Calculated properties

PBEsol + SOC gives MgCu4Sn (F-43m) an electrical resistivity at 300 K of 9 μΩ·cm.
r2SCAN meta-GGA predicts that HfScB4 (P6/mmm, #191) has an electrical resistivity at 300 K of 7 μΩ·cm.